Crystal & Method & Remark & Surface reaction energy ΔE, each adsorbate in its own cell [eV] \\
\hline
the reaction MoCl* → Mo* + Cl* on Mo(321) & optB88-vdW//rev-vdW-DF2 & this method puts whole depositions too far uphill & -0.10 \\